DFT results

At the r2SCAN with HSE06's shift level, amorphous Hf51Ti33Y16 oxide (remark: a learned potential made the glass) shows a calculated Tauc gap of 4.37 eV and a refractive index (633 nm) of 2.169. At the r2SCAN with HSE06's shift level, amorphous Si93Zr7 oxynitride with 87% N (remark: a learned potential made the glass) shows a calculated Tauc gap of 3.64 eV and a refractive index (633 nm) of 2.032. According to r2SCAN with HSE06's shift, amorphous GeAsSeS (atomic ratio Ge:As:Se:S = 20:31:29:20) (remark: a learned potential made the glass; this method failed a lab check: Tauc gap, between like materials) has a calculated Tauc gap of 1.42 eV. According to r2SCAN with HSE06's shift, amorphous La60Si40 oxynitride with 47% N (remark: a learned potential made the glass) has a calculated Tauc gap of 3.60 eV and a refractive index (633 nm) of 2.167. According to r2SCAN with HSE06's shift, amorphous Si–Ca–O–N (29.9 at.% Si, 13.4 at.% Ca, 23.8 at.% O and 32.9 at.% N) (remark: a learned potential made the glass) has a calculated Tauc gap of 4.82 eV and a refractive index (633 nm) of 1.864. According to r2SCAN with HSE06's shift, amorphous Ge19Te44Se37 (remark: a learned potential made the glass; this method failed a lab check: Tauc gap, between like materials) has a calculated Tauc gap of 1.00 eV. At the r2SCAN with HSE06's shift level, amorphous Si–Ca–Al–O–N (22.4 at.% Si, 10.8 at.% Ca, 5.4 at.% Al, 57.2 at.% O and 4.3 at.% N) (remark: a learned potential made the glass) shows a calculated Tauc gap of 6.03 eV and a refractive index (633 nm) of 1.618. At the r2SCAN with HSE06's shift level, amorphous GaSiTeSe (atomic ratio Ga:Si:Te:Se = 10:10:58:22) (remark: a learned potential made the glass; this method failed a lab check: Tauc gap, between like materials) shows a calculated Tauc gap of 0.894 eV. At the r2SCAN with HSE06's shift level, amorphous Hf18.4Zr11.2Al4.4O65.9 (remark: a learned potential made the glass) shows a calculated Tauc gap of 5.28 eV and a refractive index (633 nm) of 2.088. According to r2SCAN with HSE06's shift, amorphous La62Hf19Mg13Al6 oxide (remark: a learned potential made the glass) has a calculated Tauc gap of 5.24 eV and a refractive index (633 nm) of 2.023. According to r2SCAN with HSE06's shift, amorphous As8Ge5Se87 (remark: a learned potential made the glass; this method failed a lab check: Tauc gap, between like materials) has a calculated Tauc gap of 1.56 eV. At the r2SCAN with HSE06's shift level, amorphous Y67Hf25Si8 oxynitride with 12% N (remark: a learned potential made the glass) shows a calculated Tauc gap of 4.24 eV and a refractive index (633 nm) of 2.044. At the r2SCAN with HSE06's shift level, amorphous Al69B31 oxynitride with 34% N (remark: a learned potential made the glass) shows a calculated Tauc gap of 5.32 eV and a refractive index (633 nm) of 1.768. At the r2SCAN with HSE06's shift level, amorphous Si90Sr10 oxynitride with 19% N (remark: a learned potential made the glass) shows a calculated Tauc gap of 6.05 eV and a refractive index (633 nm) of 1.599. According to r2SCAN with HSE06's shift, amorphous Ta23.7Hf4.2Al1.8O70.3 (remark: a learned potential made the glass) has a calculated Tauc gap of 4.86 eV and a refractive index (633 nm) of 2.039. At the r2SCAN with HSE06's shift level, amorphous Hf65Ti18La17 oxide (remark: a learned potential made the glass) shows a calculated Tauc gap of 4.64 eV and a refractive index (633 nm) of 2.099.